| Crystal | Space group | System | Theory | Remark | Result |
|---|---|---|---|---|---|
| ordered ZnSe0.75Te0.25 | Pmm2 | - | r2SCAN meta-GGA | - | formation energy -0.76 eV/atom |
| PtSn2S5Se | P3m1 | - | MACE-MPA-0+D3(BJ) (machine-learned potential) | - | elastic constant C44 11.91 GPa; Poisson's ratio (Hill average) 0.281 |
| ordered Cs0.5Rb0.5LiHgS2 | Cmm2 | - | PET-MAD-S 1.6 (machine-learned potential) | - | shear modulus (Hill average) 9.41 GPa; Young's modulus (Hill average) 24.50 GPa; Poisson's ratio (Hill average) 0.302; longitudinal speed of sound in a polycrystal 2.660 km/s; transverse speed of sound in a polycrystal 1.416 km/s; elastic Debye temperature 157.1 K |
| PdCd | Pm-3m | - | GGA-PBEsol | doubtful | mean Fermi velocity 7.916 10⁵ m/s |
| ordered Rb2S0.5Se0.5 | P4/mmm | - | r2SCAN meta-GGA | doubtful | hole mass (harmonic mean over directions) 2.909 m_e |
| HfSeH2 | R-3m | -1% (0001) biaxial strain | DD-r²SCANH | - | calculated smallest direct gap 1.716 eV |
| Al6P5As | P-4m2 | uniaxial strain ∥ [001]: -0.8% | RS-DDH | - | calculated band gap 2.11 eV |
| Ta2PtPd | Cmmm | +0.5% biaxial strain in the (001) plane | BEEF-vdW | - | volume 16.7 Å³/atom |